Simulation summary

Within PBE+D3(BJ), WVSe4 (space group P-6m2) is found to have a net spin moment of 0.15 μB/atom.

Within rev-vdW-DF2, a 2D sheet of ordered GeS₀.₅Se₀.₅ (+2% in-plane biaxial strain) is found to have an ionization potential (IP) of 5.03 eV.

Within DFT (PBE), Cs2SnBr3I3 (space group Fmm2) is found to have an effective mass of electrons of 0.24 m_e.

Within GLLB-SC, InGaO₃ (indium gallium oxide) (space group R3̄) (biaxial ε∥ = -1.2%, (0001) plane) is found to have a hole effective mass (harmonic mean over directions) of 1.766 m_e.

In experiments on TiO2 (rutile, P42/mnm), the static permittivity is 85 (microwave substrate). Within DFT (PBEsol), TiO₂ (titanium oxide) (space group Pnma) is found to have an εs of 13.3.

When unstrained Ge2As2Te5 (trigonal, P-3m1) is measured, a = 4.084, c = 17.01 Å and the density is 6.3 g/cm³ (X-ray density). Ge₂As₂Te₅ (space group P3̄m1) (biaxial ε∥ = -1.6%, (0001) plane) was studied in rev-vdW-DF2, where its lattice parameter a equals 4.083 Å, its lattice parameter c equals 16.98 Å, its calculated density equals 6.323 g/cm³, its average nearest-neighbor distance equals 2.896 Å, its minimum first-shell coordination distance d_min of As equals 2.838 Å and its longest As bond length in the first coordination shell equals 3.014 Å.

PbSrHfTiO₆ (space group F4̄3m) was studied in DFT (PBEsol), where its mean atomic volume equals 12.9 Å³/atom.

Within DFT (r2SCAN), AlInGa2O6 (space group P-3m1) (-1.5% biaxial strain in the (10-10) plane) (remark: doubtful: it includes the strain energy of another functional's geometry) is found to have a strain energy of -0.632 meV atom⁻¹.

LiCr₃O₆ (lithium chromium oxide) (space group P2) was studied in DFT (r2SCAN), where its net spin moment equals 0.70 μB/atom.

Ga₂AlP₂As (space group P3m1) (under biaxial strain of -3.6% in the (0001) plane, other dimensions fixed) was studied in DFT (r2SCAN), where its calculated energy band gap equals 1.31 eV.

WC-type NbN was studied in DFT (r2SCAN), where its DOS near EF (about ±0.2 eV) equals 0.091 states/eV per atom.

shandite-type Rh₃Pb₂Se₂ was studied in SCAN, where its DOS near EF (about ±0.2 eV) equals 0.409 states/eV per atom.